{"formula": "4H-SiC", "sg": "P63mc", "case": "Mg on Si's site next to Ti on Si's site, 4H polytype, charge -1, spin 1/2, on the quasi-cubic site of Si and the quasi-cubic site of Si, about C1 symmetry", "xc": "HSE", "spin population summed over all C atoms [electrons]": 0.88, "spin population summed over all Mg atoms [electrons]": 0.05, "spin population summed over all Si atoms [electrons]": 0.03, "spin population summed over all Ti atoms [electrons]": 0.04}